Simulation summary

Compound; System; Theory; Remark; Result
bare (100) surface of TiN; ordered monolayer of the thiol C12H26S (R-SH → RS* + ½ H2, R = dodecyl), 3.2 molecules/nm², 2 per cell; r²SCAN+rVV10 on rev-vdW-DF2 geometries; "this kind of calculation missed its lab check; such changes were mostly too negative"; ΔΦ 1.02 eV
gas-phase reaction Al(SiH3)Cl2 → Al(SiH3)Cl + Cl; -; ωB97M-V//PBE0-D3(BJ); not checked against measurements; "bond dissociation energy at 298 K (as an enthalpy) 490.6 kJ/mol; Gibbs energy change on reaction at 298 K and 1 bar 447 kJ/mol; Gibbs energy change on reaction at 500 K and 1 bar 416 kJ/mol; Gibbs energy change on reaction at 700 K and 1 bar 386 kJ/mol"